Computed values

crystal & space group & method & surface energy [J/m2] \\
\hline
(211) Co6 In1 Sc12 surface & Im$\bar{3}$, No. 204 & r2SCAN & 1.55 \\